Computed values

Compound  Space group  Case  Functional  Result  observed
Cu2GeS3  Imm2  -  r2SCAN meta-GGA  density 4.47 g/cm³; formation energy ΔE_cp relative to the most competing phases 11 meV per atom; E_coh per atom 3.83 eV atom⁻¹  Cu2GeS3 (tetragonal): density 4.45 g/cm³
TiRu7O16  Immm  neutral O vacancy, O-rich  r2SCAN meta-GGA  formation enthalpy 3.5 eV  -
Dy1 Fe1 Tc1  Imma  -  r2SCAN meta-GGA  G-modulus 46 GPa; tensile modulus 124 GPa  -
HgReO4 (mercury(I) perrhenate)  P21/c  -  r2SCAN+rVV10  net magnetic moment μ 0.0 μB per atom  -